Formula & Space group & Theory & Result \\
\hline
CdAsP & I212121 & DFT (PBEsol) & ΔHf -0.1 eV/atom \\
ZnGeSi2N4 & I-4 & DFT (PBEsol) & DOS within ~0.2 eV of EF 0.110 states/eV per atom \\